Computed values

Task: estimate the PBEsol ΔSCF on r2SCAN+rVV10 geometries result for a surface N atom (bonded to H and Si, and to Si of the adsorbate; donating an H bond to N; 0.1 Å below the adsorbate-free surface's top heavy atom) beside the adsorbed product of the step N-H* + SiCl4 → N-SiCl3* + HCl on β-Si3N4(0001) with 6.0 NH2 and 6.0 NH per nm² (coverage 0.67 per nm²) (remark: its lab check passed, but had no case like this; the product may have lower forms).
Answer: core-level N 1s binding energy (from the vacuum level of the adsorbate-free surface, calibrated to one measured line) 401.75 eV and core-level N 1s binding-energy shift (relative to the substrate's own line) 1.20 eV